Calculated properties

| Compound | System | Method | Remark | Thermochemical threshold energy at 0 K [eV] |
|---|---|---|---|---|
| gas-phase dissociative ionization e⁻ + Se(NH2)(NEtMe) → Se(NH2) + NEtMe⁺ (rearranged) + 2 e⁻ | - | ωB97M-V//ωB97X-D3(BJ) | not checked against measurements | 7.08 |
| gas-phase reaction e + (TaF5)2 → e + TaF5⁺ + TaF5⁻ | - | B2GP-PLYP-D3(BJ)//ωB97X-D3(BJ) | not checked against measurements | 13.60 |
| fragmentation of a free MgS molecule into Mg⁺ + S⁻ by inelastic electron scattering | - | PBE0-D3(BJ)//ωB97X-D3(BJ) | not checked against measurements | 7.59 |
| gas-phase dissociative electron attachment e⁻ + c-C4H6F2 → C4H6F⁻ (SMILES F[C]1CCC1) + F | parent molecule: 1,1-difluorocyclobutane | ωB97M-V//ωB97X-D3(BJ) | not checked against measurements | 4.91 |
| gas-phase dissociative electron attachment e⁻ + SiCl3(NHMe) → SiCl3⁻ + NHMe | - | r²SCAN-D4//ωB97X-D3(BJ) | not checked against measurements | 1.39 |
| gas-phase dissociative electron attachment e⁻ + MoCp(OH)2 → Mo(OH)2 + Cp⁻ | - | PBE0-D3(BJ)//ωB97X-D3(BJ) | not checked against measurements; a ground state's spin is unsure | 1.64 |
| gas-phase dissociative electron attachment e⁻ + ZnEtPh → ZnPh⁻ + C2H5 | - | PBE0-D3(BJ)//ωB97X-D3(BJ) | not checked against measurements | 1.65 |
| gas-phase EI fragmentation pathway InFI + e⁻ → InF + I⁺ + 2e⁻ | - | CCSD(T)//ωB97X-D3(BJ) | not checked against measurements | 10.88 |